HSE06 gives orthorhombic W₂S₃Se [#44] a density of states within about 0.4 eV of the Fermi level of 0.215 states/eV per atom. PBEsol gives monoclinic CdZn₂Te₃ (cadmium zinc telluride) [#9] (biaxially strained by +1.5% in the (001) plane, cell otherwise fixed) a lowest optical phonon at the zone centre (negative if imaginary) of 36.55 cm⁻¹. PBEsol predicts that triclinic AlPSSe₃ [#1] (remark: without LO-TO splitting) has a top optical phonon of 502 cm-1. PBEsol gives NiAs-type chromous sulfide (keeping the NbS lattice) (remark: without LO-TO splitting) a top optical phonon of 251 cm-1.